When Mo on In's site next to interstitial O in bixbyite In2O3 [Ia-3] (charge 0, spin 1/2, on the In site with 6 O at a mean 2.19 Å, about C1 symmetry, nucleus: In with 6 O at 2.13 to 2.24 Å, 3.42 Å from the atom with the most spin) is calculated with DD-PBE0 on HSE06 geometries (remark: the isotropic part lacks core polarization), the isotropic part of the ¹¹⁵In hyperfine interaction is 180 MHz and the anisotropic ¹¹⁵In hyperfine interaction constant b (A∥ = a + 2b) is 3.06 MHz.

We ran r2SCAN on HSE06 geometries on a W substitutional on In in InGaZnO4 [P2/m] (Ga and Zn ordered in rows, charge +1, spin 1, on the In site with 6 O at a mean 2.19 Å, about C2h symmetry, nucleus: In with 6 O at 2.14 to 2.24 Å, 3.33 Å from the atom with the most spin, mean of 4 alike) (remark: sensitive to the k-mesh; the isotropic part lacks core polarization) and found that its isotropic part of the ¹¹⁵In hyperfine interaction is 306 MHz and its anisotropic ¹¹⁵In hyperfine interaction constant b (A∥ = a + 2b) is 2.58 MHz.

We ran r2SCAN on HSE06 geometries on a C substitutional on P next to a Cd substitutional on In in InP (charge -1, spin 1/2, about C3v symmetry, nucleus: In with 1 C at 2.23 Å and 3 P at 2.59 to 2.61 Å, 2.23 Å from the atom with the most spin, mean of 3 alike) (remark: the isotropic part lacks core polarization; in a test radical the isotropic part was over 25% off the all-electron value) and found that its isotropic part of the ¹¹⁵In hyperfine interaction is -152 MHz and its anisotropic ¹¹⁵In hyperfine interaction constant b (A∥ = a + 2b) is -3.84 MHz.